Task: estimate the r²SCAN ΔSCF on r²SCAN+rVV10 geometries result for a surface Hf atom (bonded to 7 O; 1.8 Å below the adsorbate-free surface's top heavy atom) beside intact adsorbed HfCl4 on (1̄11)-oriented monoclinic HfO₂ after surface hydroxylation (2.3 × 10¹⁴ terminal and 2.3 × 10¹⁴ bridging OH groups/cm²) (θ = 0.76 nm⁻²) (remark: its lab check passed, but had no case like this; partly dissociated, with a bond stretched by over 18%; at best metastable, as a reacted form is lower; a bond of the surface opens; less sure for a transition metal in a compound).
Answer: ΔBE(Hf 4f7/2) vs. the substrate peak -0.01 eV, initial-state Hf 4f7/2 chemical shift referenced to the substrate signal -0.08 eV and final-state term of ΔEB(Hf 4f7/2) relative to the substrate peak 0.07 eV